Within AM05, Pt₄Pd₃Al [I4/mmm] is found to have a ΔHf of -0.37 eV atom⁻¹.

Within r2SCAN, Ti₆Nb₃Ni₂Pd [Cmmm] is found to have an average nearest-neighbor distance around Ni (CN = 8) of 2.676 angstrom.